Computed values

## C8H4F4N2O4 (C2/c)
r2SCAN+rVV10 shifted to the HSE06 gap results
refractive index for 589 nm light polarised parallel to the c-axis: 1.59
refractive index nb at 589 nm: 1.76
index of refraction for 589 nm light polarized perpendicular to the bc-plane: 1.85

## AuGaBrCl3 (P1)
r2SCAN+rVV10 shifted to the HSE06 gap results
n at 589 nm along the indicatrix axis 38° from the crystallographic c axis: 1.81
n at 589 nm along the indicatrix axis 54° from the crystallographic c axis: 1.87
refractive index at 589 nm in a direction 31° from the b axis: 1.98

## NdCuS2 (P2_1/c)
r2SCAN shifted to the HSE06 gap results
refractive index at 589 nm in a direction 3° from the a axis: 3.02
index of refraction at 589 nm almost perpendicular to the ab-plane: 3.24
refractive index nb at 589 nm: 3.24

## Rb3Ca2Br3Cl4 (Immm)
r2SCAN+rVV10 shifted to the HSE06 gap results
refractive index na at 589 nm: 1.65
refractive index nb at 589 nm: 1.66
refractive index for 589 nm light polarised parallel to the c-axis: 1.66

## LaIn2PuTe4 (P2/m)
r2SCAN+rVV10 shifted to the HSE06 gap results
refractive index nb at 589 nm: 3.71
n(589 nm, E ⊥ ab): 3.77
refractive index na at 589 nm: 3.87

## K2RuO2F4 (C2/m)
r2SCAN shifted to the HSE06 gap results
n at 589 nm along the indicatrix axis 41° from the crystallographic c axis: 1.62
refractive index nb at 589 nm: 1.64
refractive index at 589 nm in a direction 43° from the a axis: 2.38

## ReTcS4 (P-1)
r2SCAN+rVV10 shifted to the HSE06 gap results
n(589 nm, E ⊥ ab): 3.11
refractive index at 589 nm in a direction 8° from the b axis: 4.53
refractive index at 589 nm in a direction 21° from the a axis: 5.12

## Ba3Rh(CN)3 (P63/m)
r2SCAN shifted to the HSE06 gap results
refractive index for 589 nm light polarised normal to the c axis: 4.54
refractive index for 589 nm light polarised parallel to the c-axis: 3.00

## CrHfTiO6 (P4_2nm)
r2SCAN+U shifted to the HSE06 gap results
refractive index for 589 nm light polarised normal to the c axis: 3.12
refractive index for 589 nm light polarised parallel to the c-axis: 2.79

## BaGeMoO5 (C2/c)
r2SCAN+U shifted to the HSE06 gap results
refractive index for 589 nm light polarised parallel to the c-axis: 0.50
index of refraction for 589 nm light polarized perpendicular to the bc-plane: 2.04
refractive index nb at 589 nm: 2.04

## C16H10S2 (P-1)
r2SCAN+rVV10 shifted to the HSE06 gap results
refractive index at 589 nm in a direction 21° from the b axis: 1.87
refractive index at 589 nm in a direction 9° from the a axis: 2.09
index of refraction at 589 nm almost perpendicular to the ab-plane: 2.16

## KLi2CuF8 (P-1)
r2SCAN shifted to the HSE06 gap results
refractive index at 589 nm in a direction 37° from the a axis: 1.88
n at 589 nm along the indicatrix axis 36° from the crystallographic c axis: 2.01
refractive index at 589 nm in a direction 36° from the b axis: 2.12

## KLuNiO3 (Cmcm)
r2SCAN+U shifted to the HSE06 gap results
refractive index na at 589 nm: 1.91
refractive index nb at 589 nm: 1.78
refractive index for 589 nm light polarised parallel to the c-axis: 1.96

## C24H26N6O4 (P-1)
r2SCAN+rVV10 shifted to the HSE06 gap results
n at 589 nm along the indicatrix axis 9° from the crystallographic c axis: 1.72
refractive index at 589 nm in a direction 13° from the a axis: 1.83
refractive index at 589 nm in a direction 30° from the b axis: 1.87

## C14H18O7 (P2_1)
r2SCAN+rVV10 shifted to the HSE06 gap results
refractive index at 589 nm in a direction 15° from the a axis: 1.60
refractive index nb at 589 nm: 1.64
n at 589 nm along the indicatrix axis 27° from the crystallographic c axis: 1.73

## Na2InAsTe4 (P2/m)
r2SCAN+rVV10 shifted to the HSE06 gap results
index of refraction at 589 nm almost perpendicular to the ab-plane: 4.21
refractive index nb at 589 nm: 5.19
refractive index at 589 nm in a direction 4° from the a axis: 5.01

## Cs2NbF6 (C2/m)
r2SCAN shifted to the HSE06 gap results
index of refraction at 589 nm almost perpendicular to the ab-plane: 1.54
refractive index nb at 589 nm: 1.56
refractive index at 589 nm in a direction 10° from the a axis: 1.57

## In2(SO4)3·5H2O (P-1)
r2SCAN+rVV10 shifted to the HSE06 gap results
refractive index at 589 nm in a direction 24° from the a axis: 1.57
n at 589 nm along the indicatrix axis 21° from the crystallographic c axis: 1.57
refractive index at 589 nm in a direction 24° from the b axis: 1.58

## Pb2CuNpO6 (C2/m)
r2SCAN shifted to the HSE06 gap results
index of refraction for 589 nm light polarized perpendicular to the bc-plane: 2.46
refractive index nb at 589 nm: 2.49
refractive index for 589 nm light polarised parallel to the c-axis: 2.53

## PbRe2O8 (P31m)
r2SCAN shifted to the HSE06 gap results
refractive index for 589 nm light polarised normal to the c axis: 2.14
refractive index for 589 nm light polarised parallel to the c-axis: 2.09

## USnTe4 (Cmc2_1)
r2SCAN+rVV10 shifted to the HSE06 gap results
refractive index na at 589 nm: 3.71
refractive index nb at 589 nm: 3.88
refractive index for 589 nm light polarised parallel to the c-axis: 5.52

## PbCd4O5 (I4/m)
r2SCAN shifted to the HSE06 gap+SOC results
refractive index for 589 nm light polarised normal to the c axis: 2.80
refractive index for 589 nm light polarised parallel to the c-axis: 3.26

## C16H11N2OP (P-1)
r2SCAN+rVV10 shifted to the HSE06 gap results
refractive index at 589 nm in a direction 21° from the a axis: 1.71
n at 589 nm along the indicatrix axis 42° from the crystallographic c axis: 1.94
n at 589 nm along the indicatrix axis 48° from the crystallographic c axis: 2.08

## CsFeO4 (Pnma)
r2SCAN+U shifted to the HSE06 gap results
refractive index na at 589 nm: 1.46
refractive index nb at 589 nm: 1.13
refractive index for 589 nm light polarised parallel to the c-axis: 1.51